First-principles data

r²SCAN predicts that rhombohedral Bi₂ZnPdO₆ (No. 146) (remark: signs depend on the cell's orientation) has an electrons' part of the Pockels coefficient (r13) of 0.11 pm/V, an electrons' part of the Pockels coefficient (r33) of 1.87 pm/V, an electrons' part of the Pockels coefficient (r51) of 0.12 pm/V, an electrons' part of the Pockels coefficient (r11) of -0.46 pm/V, an electrons' part of the Pockels coefficient (r41) of 0.00 pm/V and an electrons' part of the Pockels coefficient (r22) of -2.26 pm/V.